Computed values

Formula; Space group; System; Theory; Remark; Result
methylated amorphous SiO2 (a model of SiOCH), with 2.8 Si-CH3 and 1.4 OH per nm²; -; full inhibitor layer of (diethylamino)trimethylsilane (bound by SiMe3(NEt2) + H* → SiC3H9* + C4H11N), 1.45 nm² cell, 0.7 molecules per nm²; r2SCAN+rVV10; "another form might fill its gaps; one patch of a glass that a learned potential made; the slab may have a lower form"; "highest occupied Kohn-Sham eigenvalue of the slab, measured from the vacuum level -7.04 eV; slab CBM position on the absolute (vacuum) energy scale -1.20 eV"
lanthanum bismuth nitride (La2BiN); P4/nmm, No. 129; r2SCAN structure; r2SCAN+SOC + Boltzmann transport with a constant mean free path; "the same calculation in r2SCAN missed its lab check; without dispersion, so weakly bound layers or chains may lie too far apart; its Fermi surface is small, so slight doping could change this greatly; it has a gap, or nearly one, in some functional, so may be no metal"; "ordinary low-field Hall coefficient RH for B ∥ a at 295 K (negative for electrons) 44.8 ×10⁻¹⁰ m³/C; initial slope dρ_H/dB of the ordinary Hall resistivity at 295 K for B ∥ c (negative if electron-like) -22.2 ×10⁻¹⁰ m³/C; direction-averaged initial slope dρ_H/dB of the ordinary Hall resistivity at 295 K (negative if electron-like) 22.4 ×10⁻¹⁰ m³/C"
In-Ga-Zn oxide (amorphous, 1:2:1 metal atomic ratio); -; "O atom (bonded to 4 In; 2.93 Å from the defect) at an O vacancy holding one H (charge -1; as H on metal; the missing O was bonded to 1 In, 2 Ga and 1 Zn; nearest metals Ga at 1.8 Å, In at 2.0 Å, In at 2.2 Å, Zn at 2.5 Å and In at 3.2 Å)"; LAK on r2SCAN geometries; "such values missed their lab check; a learned potential made the glass; the structure isn't a minimum in HSE06; metals trap two of the electrons, and in HSE06 such forms are almost never as stable as charge +1"; ¹⁷O quadrupole coupling C_Q (eQV_zz/h) 2.21 MHz
Al,Si-codoped polar orthorhombic (Pca2_1) Hf0.5Zr0.5O2 with Al on 6.25% and Si on 3.12% of the cation sites and compensating vacancies on 1.56% of the O sites; -; stress-free, one quasi-random Zr15Hf14Al2SiO63 cell, uniform polarization reversal with the polar and spacer layers swapping roles; LDA; "the same calculation in r2SCAN+rVV10 missed its lab check; the polar phase is strongly distorted; real films switch at far lower fields"; "intrinsic coercive field for forward switching, from the steepest slope of the energy path 6.5 MV/cm; backward intrinsic coercive field (maximum-slope estimate from the switching path) 3.2 MV/cm"
monoclinic hafnia; -; Re-on-Hf substitution, net spin 1 μB at charge -4 and 0 μB at charge -5; HISS; "an unsure charge correction; such values missed their lab check"; vertical absorption energy for exciting an electron from the defect at charge -5 to the conduction band 1.52 eV
substitutional F impurity at a lattice site 2.2 Å beneath the (111) surface of Rh; -; -; RPBE on rescaled rev-vdW-DF2 geometries; the same calculation in rev-vdW-DF2 missed its lab check on pure metals; "F_Rh defect formation energy with chemical potentials fixed by gas-phase HF minus ½ H2 for F and the elemental solid for Rh 3.82 eV; ΔE_seg (this site minus the equivalent site at 4.3 Å depth) -0.21 eV"
otherwise H-covered Si(110); -; loss peak (mostly the symmetric Ge-H stretch of GeH3 bonded to Ge) in the infrared difference spectrum (after less before, reacting groups only, field normal to the surface, 20 cm-1 line width) of the step GeH3* → GeH* + H2(g) (at two bonded surface atoms (Ge-GeH3 and Ge-H)), 1.3 nm² cell; r2SCAN+rVV10; "not checked against measurements; this method's intensities are noisy on Si and Ge, and weak ones by twofold or more; the product may have lower forms"; lost infrared intensity, normalised to one cell and quoted for a single line of matching height 44 km/mol
Ge(100)-(2×1), with one H on each dimer atom; -; etch step (*Ge)2(*GeH)GeF + HF(g) + NH3(g) → (*Ge)(*GeH)GeF2 + *GeH + NH3(g) (HF breaking the Ge-Ge back bond, with NH3 as the proton's relay), 1.28 nm² cell; r2SCAN+rVV10; not checked against measurements; "energy of co-adsorption of both molecules prior to reaction (exothermic negative) -1.27 eV; E_rxn (non-interacting products minus non-interacting reactants) -0.01 eV; ΔE_rxn from isolated reactants to adsorbed products (before desorption) -0.36 eV; desorption energy of the gas-phase product 0.35 eV"
wurtzite zinc oxide; P63mc, No. 186; Co-on-Zn substitution, charge 0, spin 3/2, about C3v symmetry, nucleus: O with 3 Zn at 1.97 Å and 1 Co at 1.99 Å, 1.99 Å from the atom with the most spin, mean of 4 alike; HSE06; -; Np↑ − Np↓ in the atom's PAW sphere 0.041 electrons
dissociative ionization of gas-phase AlHI by electron impact to give AlH⁺ + I + 2e⁻; -; -; B2GP-PLYP-D3(BJ)//ωB97X-D3(BJ); not checked against measurements; thermochemical reaction threshold ΔE(0 K) 10.36 eV
the reaction C6H6* → cyclo[CCHCHCHCHCH]* + H* on Mo(321); -; -; optB88-vdW//rev-vdW-DF2; not checked against measurements; ΔEr (each adsorbed species calculated separately) -0.13 eV
the gas-phase ion-pair formation e⁻ + ScCl2(NCO) → ScCl(NCO)⁺ + Cl⁻ + e⁻; -; -; CCSD(T)//ωB97X-D3(BJ); not checked against measurements; thermochemical reaction threshold ΔE(0 K) 8.68 eV
In-Ga-Zn oxide (amorphous, 2:2:1 metal atomic ratio); -; O atom (bonded to 2 In and 1 Ga at 1.83 to 2.12 Å), defect-free, quenched sample 3; LAK on r2SCAN geometries; "such values missed their lab check; a learned potential made the glass"; ¹⁷O quadrupole coupling C_Q (eQV_zz/h) 3.64 MHz
gas-phase ligand exchange Al(CH3CH(CH3)O)(CH3)2 + SiH2Cl2 → Al(CH3CH(CH3)O)(CH3)Cl + SiH2ClCH3; -; -; ωB97X-D3(BJ); -; "length of the new aluminum–chlorine bond in the first reaction product 2.11 Å; first-product Mayer bond order for the newly created Al–Cl bond 1.14; net atomic charge of Al in the first product by Hirshfeld partitioning 0.60 e; Si-C distance (new bond, second product) 1.86 Å; Mayer's bond order for the new silicon-carbon bond in the second-listed product 1.13; q_Hirshfeld(Si) in product 2 0.35 e"
titanium tin carbide MAX phase; -; -; TASK; not checked against measurements; "product of bulk resistivity and electron mean free path for current along a, with constant mean free path 10.5 ×10⁻¹⁶ Ω m²; resistivity–mean free path product for transport along c, constant-λ approximation 27.0 ×10⁻¹⁶ Ω m²; directionally averaged resistivity–mean free path product, constant-λ approximation 13.2 ×10⁻¹⁶ Ω m²"
InGaZnO4 with an amorphous structure; -; "O atom (bonded to 1 In and 3 Zn; 3.73 Å from the defect) at interstitial H (charge -1; as a hydroxyl; nearest metals Zn at 2.3 Å, In at 2.4 Å, Zn at 2.4 Å, Zn at 2.5 Å and Zn at 2.8 Å)"; HSE06 on r2SCAN geometries; "such values missed their lab check; a learned potential made the glass; it may ionize in a larger cell; metals trap two of the electrons, and in HSE06 such forms are almost never as stable as charge +1; includes a lasting rearrangement of the glass"; ¹⁷O quadrupole coupling C_Q (eQV_zz/h) 2.48 MHz
adsorbate-free Ru (0001) facet; -; "C atom (in C8H10ORu; bonded to H, 2 C and Ru; one of 5 alike) of reacted RuCpEt(CO)2 (split into C8H10ORu (on Ru) and CO (on Ru)), coverage 0.99 per nm²"; RPBE ΔSCF on r2SCAN+rVV10 geometries; "its lab check passed, but had no case like this; other products may be lower; a charge-transfer final state, so the main line may lie higher"; BE(C 1s) relative to the Fermi edge with single-line experimental calibration 284.74 eV
amorphous HfF4 model; -; reaction Hf(C2H5)3* + F* → Hf vacancy + HfF(C2H5)3(g) at a top Hf atom (originally bonded to 6 F), 1.39 nm² cell; rev-vdW-DF2//r2SCAN+rVV10; "not checked against measurements; one site of one small amorphous model"; E_des of the etch product 1.98 eV
dimerized (100) surface of Si0.5Ge0.5 with (2×1) periodicity and one hydrogen atom adsorbed on each dimer atom; -; "surface Si atom (bonded to 2 Si and Ge, and to O of the adsorbate; 1.4 Å below the adsorbate-free surface's top heavy atom) beside reacted O2 (inserted into a surface Si-Si bond), coverage 0.82 per nm²"; r2SCAN on r2SCAN+rVV10 geometries; "one random arrangement of the alloy; other products may be lower"; "Si Bader charge (ground state) 0.86 e; Bader charge of Si with the core hole (hole charge included) -0.09 e"
Mo–F bond cleavage in adsorbed MoF, leaving Mo* and F*, on tetragonal MoSi2(112) with Si termination; -; -; r2SCAN+rVV10//rev-vdW-DF2; this method puts whole depositions too far uphill; ΔEr (each adsorbed species calculated separately) 0.02 eV
wurtzite beryllium oxide; -; Cu-on-Be substitution; r2SCAN with HSE06 band edges; this method missed its lab check on levels; "ZPL of the conduction-band-to-defect transition (initial charge state 0) 5.40 eV; Franck–Condon relaxation energy on electron trapping by the 0 charge state 1.10 eV; average vibrational quantum for electron capture by a centre of charge 0 108 meV; lower limit on the Huang–Rhys factor for electron capture by a center of charge 0 10.2; classical barrier height Eb for radiationless electron capture at defect charge 0 4.22 eV; full width at half maximum of the emission band at 300 K for electron capture at charge 0 0.82 eV"
H atom adsorbed on Ir(111) at a P precoverage of 5.0 nm⁻²; -; 1.61 nm² cell; optB88-vdW//rev-vdW-DF2; "the same calculation in rev-vdW-DF2 missed its lab check on clean surfaces; the clean surface's cell may differ in width"; change in adsorption energy relative to the clean surface (positive = weaker binding) 0.10 eV
the gas-phase ion-pair formation e⁻ + NbCl5(AsH3) → NbCl5⁻ + AsH3⁺ + e⁻; -; -; r2SCAN-D4//ωB97X-D3(BJ); not checked against measurements; thermochemical reaction threshold ΔE(0 K) 7.12 eV
β-gallium(III) oxide; C2/m, No. 12; C-Cl pair (C_{O}–Cl_{O}), charge +1, on the O site with 3 Ga at 1.84 to 1.94 Å; r2SCAN; such values missed their lab check; "initial-state O 1s core-level shift ΔEB with respect to the perfect crystal for the atom at 2.3 Å from the defect centre 0.22 eV; initial-state O 1s core-level shift ΔEB with respect to the perfect crystal for the atom at 2.8 Å from the defect centre 0.67 eV; initial-state O 1s core-level shift ΔEB with respect to the perfect crystal for the atom at 2.9 Å from the defect centre 0.39 eV; initial-state O 1s core-level shift ΔEB with respect to the perfect crystal for the atom at 3.0 Å from the defect centre 2.48 eV; initial-state O 1s core-level shift ΔEB with respect to the perfect crystal for the atom at 3.2 Å from the defect centre 0.32 eV; initial-state O 1s core-level shift ΔEB with respect to the perfect crystal for the atom at 3.6 Å from the defect centre 0.55 eV"
silicon-rich hydrogenated amorphous silicon nitride (SiN:H) with 13% H (modelled as Si52N56H16); -; reaction Si-Si + HF → Si-F + H-Si of one molecule with one Si-Si bond, at one 2.41 Å bond picked as typical, with the attacked Si bonded to 1 H, 2 N and 1 Si, and the leaving Si to 3 N and 1 Si at angles of 107°, 110° and 111° to the bond, before the molecule comes; r2SCAN+rVV10; the glass is a bond-switching model; "atoms-in-molecules (AIM) charge on the Si undergoing attack 2.14 e; net atomic charge of the leaving Si from Bader analysis 2.39 e"
amorphous In-Zn oxide (In:Zn = 1:3); -; "Zn atom (bonded to 4 O; 3.70 Å from the defect) at an O vacancy (charge 0; the missing O was bonded to 4 Zn; nearest metals Zn at 1.5 Å, Zn at 1.9 Å, Zn at 2.2 Å, Zn at 2.3 Å and Zn at 3.3 Å)"; r2SCAN; "not checked against measurements; a learned potential made the glass; includes a lasting rearrangement of the glass; with the core hole its sign may differ"; "initial-state zinc 1s core-electron binding energy minus its mean value in the film without defects 0.26 eV; Zn 1s binding energy shift without final-state effects, relative to the same atom in the absence of the defect -0.05 eV"
one Ni atom on free-standing monolayer h-BN with a Stone-Wales defect; -; -; HSE06+rVV10 on r2SCAN+rVV10 geometries; "not checked against measurements; the atom heals the defect"; "top-to-bottom penetration barrier (Eb) from the as-landed adsorbed state 0.86 eV; out-of-plane diffusion barrier across the sheet from the bottom side, from the landing site 1.11 eV"
the gas-phase dissociation SiFClBr → SiFCl + Br; -; -; PBE0-D3(BJ)//ωB97X-D3(BJ); not checked against measurements; bond dissociation energy (BDE) at 0 K 2.24 eV
BuSH adsorbed on bare β-Mo2N(001); -; coverage 0.69 per nm², reacted: split into C4H9S (on Mo) and H (on Mo), 1 S-H bond opened; vdW-DF2; "the same calculation in r2SCAN+rVV10 missed its lab check; the surface is metastable, as it has a lower form; other products may be lower"; reactive chemisorption energy, gas-phase reference (negative = exothermic) -2.05 eV
wurtzite GaN; P63mc; B on Ga's site, charge 0, atom: N with 1 B at 1.66 Å and 3 Ga at 2.00 Å, 1.7 Å from the defect; r2SCAN; -; "net Bader charge on N in the ground state -1.73 e; change in N Bader charge relative to the perfect crystal -0.12 e"
an isolated pair of neutral Ca and Pt atoms; -; lowest electronic state found, head-on collision, by centre-of-mass energy; scalar-relativistic PBE0; "not checked against measurements; lacks spin-orbit coupling, which matters here"; "closest-approach distance at 1 eV 1.726 Å; closest-approach distance at 3 eV 1.657 Å; closest-approach distance at 10 eV 1.512 Å; closest-approach distance at 30 eV 1.321 Å; closest-approach distance at 100 eV 1.076 Å"
ordered In0.125Al0.875N; Cm, No. 8; Ru-on-In substitution, an ordered alloy; r2SCAN; the spin is unsure; "no. of unpaired e⁻ (charge +3) 2; no. of unpaired e⁻ (charge +2) 1; no. of unpaired e⁻ (charge +1) 0.0; no. of unpaired e⁻ (charge 0) 1; no. of unpaired e⁻ (charge -2) 3; m_loc(Ru), q = +3, PAW-sphere projection 1.14 Bohr magnetons"